formula & symmetry & case & theory & volume [Å³/atom] \\
\hline
GdIr2Ga2 & I4/mmm & -2% uniaxial strain along [001] & r2SCAN & 17.8 \\